Calculations on O_i near the SiO2/4H-SiC(11-20) interface (on the a-SiO2 side, 0.6 Å from interface 1, bonds to Si: 2 at charge +2, 2 at charge -2) with HISS (remark: one site in one model; the defect moves or rebonds away from this site; the same calculation in HSE06 missed its lab check) yield a (+2/0) charge transition level above the VBM of 4H-SiC of 1.29 eV.